DFT results

| crystal | symmetry | case | method | remark | result |
|---|---|---|---|---|---|
| InGaAsP | P3m1 | (11-20) surface plane, 6.2 Å slab | PBE | - | mean distance to the nearest neighbour 2.440 Å; distance between the film's outermost nuclei 4.586 Å; shortest distance between two atoms 2.329 Å |
| Ba2SrSi6 | P-3m1 | (11-20) surface, 6.0 Å film | PBEsol | - | mean distance to the nearest neighbour 2.716 Å; distance between the film's outermost nuclei 4.664 Å; shortest distance between two atoms 2.360 Å |
| Co3Ni | P4/mmm | (1 1 0) surface plane, 6.9 Å slab | PBEsol | - | mean distance to the nearest neighbour 2.384 Å; distance between the film's outermost nuclei 5.085 Å; shortest distance between two atoms 2.377 Å |
| In2GaAlSb4 | P3m1 | (11-20) surface plane, 8.9 Å slab | PBEsol | - | mean distance to the nearest neighbour 2.699 Å; distance between the film's outermost nuclei 7.562 Å; shortest distance between two atoms 2.615 Å |
| ordered In0.75Ga0.25P | Cm | (0 1 0) surface plane, 6.1 Å slab | r2SCAN | - | mean distance to the nearest neighbour 2.443 Å; distance between the film's outermost nuclei 4.642 Å; shortest distance between two atoms 2.319 Å |
| OsSbS | P21/c | (0 0 1) surface plane, 5.8 Å slab | PBEsol | - | mean distance to the nearest neighbour 2.363 Å; distance between the film's outermost nuclei 3.946 Å; shortest distance between two atoms 2.258 Å |
| BiSb3Se2Te4 | Pm | sheet, 1 layer | PBE+D3(BJ) | - | mean distance to the nearest neighbour 2.975 Å; height between the outermost atoms 7.149 Å; lattice constant a 4.181 Å; lattice constant b 7.251 Å |
| PtNiAl2 | P21 | (100) surface, 4.7 Å film | PBEsol | - | mean distance to the nearest neighbour 2.429 Å; distance between the film's outermost nuclei 3.015 Å; shortest distance between two atoms 2.419 Å |
| ordered Sc0.5Al0.5N | P3m1 | (11-20) surface plane, 8.3 Å slab | PBE | - | mean distance to the nearest neighbour 1.913 Å; distance between the film's outermost nuclei 6.922 Å; shortest distance between two atoms 1.820 Å |
| C54 TiGe2 | Fddd | (100) surface, 6.2 Å film | PBEsol | - | mean distance to the nearest neighbour 2.542 Å; distance between the film's outermost nuclei 5.046 Å; shortest distance between two atoms 2.506 Å |
| AuCu3Sn4 | P-3m1 | (10-10) surface plane, 7.4 Å slab | PBE | - | mean distance to the nearest neighbour 2.616 Å; distance between the film's outermost nuclei 5.838 Å; shortest distance between two atoms 2.519 Å |
| eta-AuSn4 | Ccce | (0 0 1) surface plane, 13.0 Å slab | PBEsol | - | mean distance to the nearest neighbour 2.783 Å; distance between the film's outermost nuclei 11.91 Å; shortest distance between two atoms 2.709 Å |
| chromium disilicide | I4/mmm | (1 1 0) surface plane, 13.1 Å slab | PBE | doubtful | mean distance to the nearest neighbour 2.446 Å; distance between the film's outermost nuclei 10.96 Å; shortest distance between two atoms 2.401 Å |
| Fe2CoPd | P4/mmm | (1 1 0) surface plane, 3.9 Å slab | PBE | - | mean distance to the nearest neighbour 2.404 Å; distance between the film's outermost nuclei 1.955 Å; shortest distance between two atoms 2.325 Å |
| W3Mo2 | Fmmm | (010) surface, 8.9 Å film | PBEsol | - | mean distance to the nearest neighbour 2.661 Å; distance between the film's outermost nuclei 6.536 Å; shortest distance between two atoms 2.657 Å |
| lautite (CuAsS) | Pnma | (1 0 0) surface plane, 11.2 Å slab | LDA | - | mean distance to the nearest neighbour 2.221 Å; distance between the film's outermost nuclei 9.507 Å; shortest distance between two atoms 2.176 Å |
| ordered Mg0.2Zn0.8O | C2/m | (1 0 0) surface plane, 17.4 Å slab | r2SCAN | - | mean distance to the nearest neighbour 2.031 Å; distance between the film's outermost nuclei 16.32 Å; shortest distance between two atoms 1.846 Å |
| La2Co2O3Se2 | I4/mmm | (1 0 0) surface plane, 6.0 Å slab | PBEsol | not the ground state | mean distance to the nearest neighbour 2.187 Å; distance between the film's outermost nuclei 4.023 Å; shortest distance between two atoms 1.829 Å |
| CdHgAsI | R3m | (11-20) surface plane, 4.6 Å slab | PBE | - | mean distance to the nearest neighbour 2.602 Å; distance between the film's outermost nuclei 3.152 Å; shortest distance between two atoms 2.514 Å |
| Mg2ZnS3 | P-3m1 | (11-20) surface plane, 9.1 Å slab | PBEsol | - | mean distance to the nearest neighbour 2.416 Å; distance between the film's outermost nuclei 7.658 Å; shortest distance between two atoms 2.298 Å |
| AuPt | - | (110)-oriented film, ~8 Å thick, outermost Au replaced by Li | PBEsol | - | mean distance to the nearest neighbour 2.673 Å; height between the outermost atoms 5.717 Å; distance from a replaced site to the nearest atom of the rest of the film 2.712 Å |
| orthorhombic palladium monosilicide | - | (0 0 1) surface plane, 12.2 Å slab | PBEsol | - | mean distance to the nearest neighbour 2.418 Å; distance between the film's outermost nuclei 10.96 Å; shortest distance between two atoms 2.404 Å |
| ordered Ga0.25Al0.75Sb | R3m | (11-20) surface plane, 4.4 Å slab | PBEsol | - | mean distance to the nearest neighbour 2.618 Å; distance between the film's outermost nuclei 2.781 Å; shortest distance between two atoms 2.604 Å |
| CoCu2 | I4/mmm | (0 0 1) surface plane, 16.9 Å slab | PBE | - | mean distance to the nearest neighbour 2.497 Å; distance between the film's outermost nuclei 14.91 Å; shortest distance between two atoms 2.497 Å |
| boron nitride | P-6m2 | two-dimensional (2D) nanosheet, 3 ML | rev-vdW-DF2 | - | mean distance to the nearest neighbour 1.450 Å; height between the outermost atoms 6.568 Å; mean spacing of the layers 3.284 Å |
| LaCu2 | P6/mmm | (10-11) surface, 7.9 Å film | PBEsol | - | mean distance to the nearest neighbour 2.606 Å; distance between the film's outermost nuclei 5.725 Å; shortest distance between two atoms 2.406 Å |
| HfTa2C3 | Immm | (0 1 0) surface plane, 9.0 Å slab | r2SCAN | - | mean distance to the nearest neighbour 2.168 Å; distance between the film's outermost nuclei 6.825 Å; shortest distance between two atoms 2.057 Å |
| Cs2Pt3S2Se2 | Fmm2 | (1 1 0) surface plane, 8.4 Å slab | PBEsol | - | mean distance to the nearest neighbour 2.595 Å; distance between the film's outermost nuclei 7.279 Å; shortest distance between two atoms 2.224 Å |
| cubic argentous oxide | Pn-3m | (1 1 1) surface plane, 10.9 Å slab | PBEsol | - | mean distance to the nearest neighbour 2.045 Å; distance between the film's outermost nuclei 9.504 Å; shortest distance between two atoms 2.018 Å |
| rutile SnO2 | P42/mnm | (100) surface, 7.1 Å film | PBEsol | - | mean distance to the nearest neighbour 2.024 Å; distance between the film's outermost nuclei 6.872 Å; shortest distance between two atoms 2.005 Å |
| In2Al3P3As2 | R3m | (11-20) surface, 8.1 Å film | PBEsol | - | mean distance to the nearest neighbour 2.398 Å; distance between the film's outermost nuclei 6.754 Å; shortest distance between two atoms 2.318 Å |
| Hf2P2S | P-3m1 | (10-11) surface plane, 9.3 Å slab | PBE | - | mean distance to the nearest neighbour 2.474 Å; distance between the film's outermost nuclei 7.352 Å; shortest distance between two atoms 2.312 Å |